First-principles data

| compound | space group | functional | remark | result |
|---|---|---|---|---|
| NiSbSn | R-3m | r²SCAN | doubtful: it includes the strain energy of another functional's geometry | ΔHf 0.0 eV per atom |
| C4H6 | C2/m | r2SCAN+D3(BJ) | - | calculated band gap 5.2 eV |
| Ca2YTe3 | P-3m1 | PBEsol | - | bulk modulus 49 GPa |
| AcFeO6I | P312 | SevenNet-0 (machine-learned potential) | - | minimum optical phonon frequency ω_min at the Γ point (imaginary modes negative) 67.57 cm-1 |